We ran PET-OMAD-S (machine-learned potential) on InAl2GaAs2Sb2 (Pm) and found that its longitudinal wave velocity of the polycrystalline aggregate is 4.318 km/s, its transverse acoustic velocity vT in polycrystalline form is 2.360 km/s and its ΘD (elastic) is 260.9 K.

In the lab, PbFCl (P4/nmm) shows a formation enthalpy of -534.7 kJ/mol (298 K). We ran PET-MAD-S 1.6 (machine-learned potential) on matlockite (PbFCl) (P4/nmm) and found that its formation energy from the elements is -2.1 eV/atom.

When molybdenum dinitride (P6_3/mmc) (at 10 GPa) is calculated with r²SCAN, the cell length a is 2.882 Å, the c lattice constant is 7.687 Å, the crystal density is 7.445 g cm⁻³, the mean nearest-neighbour distance is 1.605 Å, the distance from nitrogen to the closest atom in its first coordination shell is 1.370 Å and the maximum first-shell N–neighbour separation r_max is 1.370 Å.

We ran GGA-PBEsol on Nb4Mo3Ru (Pmmm) and found that its ΘD (elastic) is 418.9 K.